compound	system	theory	result
wurtzite AlN with Sc on an Al site paired with a vacant N site at the 180° domain wall on (21-30)	an IDB* with a kink every 2½ cells, whose step moves those kinks, charge +1, defect at (0.333, 0.667, 0) and (0.667, 0.333, 0) of the non-polar parent's cell, one defect per 82 Å² of wall	r²SCAN+rVV10	smallest Sc bond length, most stable domain-wall configuration 2.01 Å; net atomic charge of Sc from Bader analysis, most stable site at the DW 1.79 e; shortest bond distance around Sc in the more stable domain 2.02 Å; Q_B(Sc), lower-energy domain 1.79 e
Sc_Al–O_N pair at the 180° (10-10) domain wall in wurtzite AlN	the zigzag inversion boundary IDB*, charge +1, defect at (0.333, 0.667, 0) and (0.333, 0.667, -0.5) of the non-polar parent's cell, one defect per 93 Å² of wall	r²SCAN+rVV10	smallest Sc bond length, most stable domain-wall configuration 2.02 Å; net atomic charge of Sc from Bader analysis, most stable site at the DW 1.89 e; smallest O bond length, most stable domain-wall configuration 1.86 Å; net atomic charge of O from Bader analysis, most stable site at the DW -1.76 e; shortest bond distance around Sc in the more stable domain 2.01 Å; Q_B(Sc), lower-energy domain 1.90 e